Simulation summary

When a 2D slab of MoSSe is calculated with LDA (remark: doubtful), the conduction band minimum below the vacuum level is 4.51 eV.